Calculated properties

1. MgCdZn2O4 [Amm2, no. 38]: PBEsol (remark: without LO-TO splitting) highest phonon wavenumber at q = 0 (without LO–TO splitting) 575 cm⁻¹
2. InGa2AlO6 [R3, no. 146], +1% [1-100] uniaxial strain: PBEsol E(ε) − E(0) 0.752 meV/atom, uniaxial stress (tension positive) 2.529 GPa